Calculated properties

transition-state theory on r2SCAN+rVV10 run on a-SiO2 (4.1 OH/nm²), dicarbonyl(cyclopentadienyl)(ethyl)ruthenium adsorbed on a full inhibitor layer of (dimethylamino)trimethylsilane (bound by SiMe3(NMe2) + H* → SiC3H9* + C2H7N; 2.8 per nm²), less one molecule per cell,, 1.45 nm² slab cell, gas phase at 10 Pa (remark: not checked against measurements; one patch of a glass that a learned potential made; the slab has a lower form; with estimated vibrations) finished: log10 of the equilibrium fractional coverage by the intact molecule, ignoring reactions (250 °C) = -8.1
transition-state theory on r2SCAN+rVV10 run on clean (110) surface of tungsten, (benzene)(1,3-cyclohexadiene)ruthenium adsorbed, 1.13 nm² slab cell, gas phase at 10 Pa (remark: crowded by its periodic images; the adsorbed molecule has a nearly broken bond) finished: log10 of the equilibrium fractional coverage by the intact molecule, ignoring reactions (250 °C) = 0.0
transition-state theory on optB88-vdW//r2SCAN+rVV10 run on amorphous Si3N4 with surface densities of 4.3 NH2 and 4.3 NH per nm², HfCl4 adsorbed on a full inhibitor layer of butanal (bound by butanal → C4H8O*; 0.9 per nm²), 1.16 nm² slab cell, gas phase at 10 Pa (remark: not checked against measurements; one patch of a glass that a learned potential made; the slab has a lower form; with estimated vibrations) finished: log10 of the equilibrium fractional coverage by the intact molecule, ignoring reactions (250 °C) = 0.0
transition-state theory on optB88-vdW//r2SCAN+rVV10 run on clean (110) surface of molybdenum, MoCl5 adsorbed on a full inhibitor layer of hexafluoroacetylacetone (enol) (bound by Hhfac → C5HO2F6* + ½ H2; 2.6 per nm²), 1.54 nm² slab cell, gas phase at 10 Pa (remark: not checked against measurements; the adsorbed precursor has a lower state, perhaps behind a barrier; with estimated vibrations) finished: log10 of the equilibrium fractional coverage by the intact molecule, ignoring reactions (400 °C) = -9.2
transition-state theory on optB88-vdW//r2SCAN+rVV10 run on bare TiN(100), WCl5 adsorbed on a full inhibitor layer of acetylacetone (enol) (bound by Hacac → C5H7O2* + ½ H2; 3.4 per nm²), less one molecule per cell,, 1.78 nm² cell, gas at 10 Pa (remark: not checked against measurements; with estimated vibrations) finished: log10 of the equilibrium fractional coverage by the intact molecule, ignoring reactions (400 °C) = 0.0
transition-state theory on rev-vdW-DF2//r2SCAN+rVV10 run on monoclinic ZrO2(-111), hydroxylated (4.5 bridging OH per nm²), bis(ethylcyclopentadienyl)ruthenium adsorbed on a full inhibitor layer of 3-hexyne (bound by hexyne + H* → C6H11*; 3.0 per nm²), less one molecule per cell,, 1.33 nm² slab cell, gas phase at 10 Pa (remark: not checked against measurements; the reference layer relaxed to a lower form; with estimated vibrations) finished: log10 of the equilibrium fractional coverage by the intact molecule, ignoring reactions (250 °C) = -9.2
transition-state theory on optB88-vdW//r2SCAN+rVV10 run on bare C54 TiSi2(001) surface, tricarbonyl(trimethylenemethane)ruthenium adsorbed on a full inhibitor layer of butanal (bound by butanal → C4H7O* + H*; 3.8 per nm²), less one molecule per cell,, 1.57 nm² slab cell, gas phase at 10 Pa (remark: not checked against measurements; the inhibitors move aside, over an unknown barrier; the slab has a lower form; with estimated vibrations) finished: log10 of the equilibrium fractional coverage by the intact molecule, ignoring reactions (250 °C) = -5.0
transition-state theory on optB88-vdW//r2SCAN+rVV10 run on clean p(2×2)-reconstructed Si(100) surface with asymmetric dimers, SiHCl3 adsorbed, 1.18 nm² slab cell, gas phase at 10 Pa (remark: not checked against measurements) finished: log10 of the equilibrium fractional coverage by the intact molecule, ignoring reactions (250 °C) = -7.4
transition-state theory on HSE06-D3(BJ)//r2SCAN+rVV10 run on a-HfO2 (6.7 OH/nm²), tricarbonyl(trimethylenemethane)ruthenium adsorbed on a full inhibitor layer of 3-hexyne (bound by hexyne + H* → C6H11*; 2.5 per nm²), 1.19 nm² slab cell, gas phase at 10 Pa (remark: not checked against measurements; one patch of a glass that a learned potential made; with estimated vibrations) finished: log10 of the equilibrium fractional coverage by the intact molecule, ignoring reactions (250 °C) = -8.7
transition-state theory on optB88-vdW//r2SCAN+rVV10 run on bare Pt(111), tricarbonyl(trimethylenemethane)ruthenium adsorbed on a full inhibitor layer of bis(dimethylamino)dimethylsilane (bound by SiMe2(NMe2)2 → SiC6H17N2* + ½ H2; 1.2 per nm²), less one molecule per cell,, 1.67 nm² cell, gas at 10 Pa (remark: not checked against measurements; with estimated vibrations) finished: log10 of the equilibrium fractional coverage by the intact molecule, ignoring reactions (250 °C) = 0.0
transition-state theory on rev-vdW-DF2//r2SCAN+rVV10 run on bare Cu(111), H2 adsorbed on a full inhibitor layer of pyrrole (bound by pyrrole → C4H4N* + ½ H2; 4.0 per nm²), 1.48 nm² cell, gas at 10 Pa (remark: r2SCAN+rVV10 missed its lab check on layers' densities and losses) finished: log10 of the equilibrium fractional coverage by the intact molecule, ignoring reactions (250 °C) = -7.0
transition-state theory on rev-vdW-DF2//r2SCAN+rVV10 run on a-Al2O3 (7.2 OH/nm²), chlorotrimethylsilane adsorbed, 1.11 nm² slab cell, gas phase at 10 Pa (remark: not checked against measurements; one patch of a glass that a learned potential made; the slab has a lower form) finished: log10 of the equilibrium fractional coverage by the intact molecule, ignoring reactions (250 °C) = -6.8
transition-state theory on optB88-vdW//r2SCAN+rVV10 run on a-Ta2O5 (4.7 OH/nm²), butylphosphonic acid adsorbed, 1.27 nm² slab cell, gas phase at 10 Pa (remark: not checked against measurements; one patch of a glass that a learned potential made; the slab has a lower form) finished: log10 of the equilibrium fractional coverage by the intact molecule, ignoring reactions (250 °C) = 0.0
transition-state theory on optB88-vdW//r2SCAN+rVV10 run on clean (0001) surface of ruthenium, tetrakis(tert-butoxo)hafnium adsorbed on a full inhibitor layer of aniline (bound by aniline → C6H6N* + ½ H2; 1.9 per nm²), less one molecule per cell,, 1.57 nm² slab cell, gas phase at 10 Pa (remark: not checked against measurements; with estimated vibrations) finished: log10 of the equilibrium fractional coverage by the intact molecule, ignoring reactions (250 °C) = -2.7
transition-state theory on optB88-vdW//r2SCAN+rVV10 run on a-TiO2 (4.1 OH/nm²), H2 adsorbed on a full inhibitor layer of ethanol (bound by EtOH + OH* → C2H5O* + H2O; 4.1 per nm²), 1.46 nm² slab cell, gas phase at 10 Pa (remark: r2SCAN+rVV10 missed its lab check on layers' densities and losses; one patch of a glass that a learned potential made) finished: log10 of the equilibrium fractional coverage by the intact molecule, ignoring reactions (250 °C) = -7.3
transition-state theory on r2SCAN+rVV10 run on bare Si0.5Ge0.5(100), with buckled dimers (p(2×2)), SiCl4 adsorbed, 1.22 nm² cell, gas at 10 Pa (remark: not checked against measurements; one random arrangement of the alloy) finished: log10 of the equilibrium fractional coverage by the intact molecule, ignoring reactions (250 °C) = -8.1
transition-state theory on r2SCAN+rVV10 run on unpassivated (010)-oriented NiSi (Pnma axes, with b the smallest lattice constant), HfCl4 adsorbed on a full inhibitor layer of butanethiol (bound by BuSH → C4H9S* + H*; 4.4 per nm²), 1.13 nm² slab cell, gas phase at 10 Pa (remark: not checked against measurements; the slab has a lower form; with estimated vibrations) finished: log10 of the equilibrium fractional coverage by the intact molecule, ignoring reactions (250 °C) = -7.5